Q: What does r2SCAN+rVV10 give for In4CuAg3Te8 (P-4, #81)?
A: The c_V(298 K) is 0.208 kJ/(kg K).